Simulation summary

TiN(100) (bare) versus OH-terminated a-SiO2 at 4.1 per nm², initial uptake of bis(tert-butylimido)bis(dimethylamido)molybdenum after the inhibitor butanal (100 Pa; a layer with a one-molecule gap in each cell wherever it stays), precursor gas at 10 Pa by transition-state theory on rev-vdW-DF2//r2SCAN+rVV10 (no better than guessing on published processes) (remark: this method missed its lab check on sticking probabilities; first steps on ideal surfaces, not a film's selectivity; one patch of a glass that a learned potential made; the slab has a lower form; this approach missed its lab check on selectivity; uptake on SiO2 may be too high; uptake on TiN(100) is rough) => log₁₀ of the uptake-rate ratio of TiN(100) to SiO2 at 150 °C -33.5, log₁₀ of the uptake-rate ratio of TiN(100) to SiO2 at 250 °C -29.8